Simulation summary

1. Co (space group Fm-3m), solute Ag on the (111) surface, unreconstructed, with the B step (close-packed, with a triangular microfacet), on the vicinal (332) surface with terraces 11.3 Å wide, one Ag per 7.3 Å of step, with Ag in place of a step-edge Co atom: r2SCAN+rVV10 on rescaled PBEsol geometries local magnetic moment on Ag 0.0 μ_B
2. H-terminated Si(100)-(2×1) (one H per dimer atom), etch step (*Si)2SiBr2 → the surface without it + SiBr2(g) (SiBr2 leaving; once the site has reacted with 1 HBr), 1.18 nm² supercell: r2SCAN+rVV10 (remark: this method missed its lab check on desorption) ΔE_r (final state: separated products) 3.39 eV
3. shorted FeCAP made of (001)-oriented Pca21 ZrO2 and W(110) electrodes, 8 cation planes thick, bcc W strained to fit the film, abrupt single-domain model, polarization counted from cubic fluorite, with 1/2 F added for each outermost cation at its top interface, polarized away from the top interface: r2SCAN+rVV10 (remark: not checked against measurements) electric field in the film perpendicular to the interfaces (positive in the polarisation direction) 3.3 MV/cm
4. β-Si3N4(0001) with surface densities of 6.0 nm⁻² for NH2 and 6.0 nm⁻² for NH, band of the N-H stretch of NH bonded to Hf and N (one mode per cell) at the reacting site after the step N-HfCl3* + N2H4 → N-HfCl2(NHNH2)* + HCl (earlier: HfCl4 binds at N-H and loses Cl as HCl), 1.5 nm² supercell: DFT (PBEsol) (remark: such values missed their lab check in r2SCAN+rVV10; the product may have lower forms) ω_harm 3388 cm^-1
5. regular silicon–oxygen bond near the interface of monoclinic HfO2(001) on amorphous SiO2, 0.6 Å into the amorphous SiO2 from interface 1, total charge 0, reaction: Si-O + NH3 → Si-NH2 + H-O: HISS (remark: one path at one site in one model; the bonds that change differ from those named; not checked against measurements) formation energy of the initial state from the neutral site and gas-phase NH3 -0.05 eV, transition-state energy, E_TS, with the bare neutral site and NH3 in the gas phase as the energy zero 1.77 eV, ΔE_FS vs. neutral site + NH3(g) 0.35 eV
6. GaAlAs2 (space group P-4m2) in which C replaces 3.12% of the As atoms (6.8×10²⁰ cm⁻³), neutral dopants arranged periodically in an ordered alloy, fixed undoped r2SCAN cell, without spin-orbit interaction: r2SCAN meta-GGA (remark: the same calculation in HSE06 missed its lab check) Burstein–Moss shift of the undoped host at the same hole concentration in the rigid-band approximation 0.266 eV, rigid-band m*_opt of the dopant-free host at matched hole concentration 0.484 m_e, rigid-band unscreened plasma energy of the pristine host at equal hole density 1.40 eV
7. wurtzite GaN, defect pair of Ga-site Zn and Be at an interstitial site, charge +1, atom: Be with 3 N at 1.65 to 1.75 Å, 1 Zn at 2.23 Å and 4 Ga at 2.27 to 2.61 Å, part of the defect: HSE06 ΔSCF on r2SCAN geometries (remark: such values missed their lab check, which had only other elements) Be 1s BE shift referenced to the beryllium-on-gallium defect with charge -1 2.26 eV
8. a single Bi adatom on bare AlN(10-10): r2SCAN+rVV10 (remark: this method missed its lab check on barriers; assumes that the spin changes freely along the path) lowest hopping diffusion barrier 0.564 eV, adatom migration barrier for hopping in the second most favorable direction 1.300 eV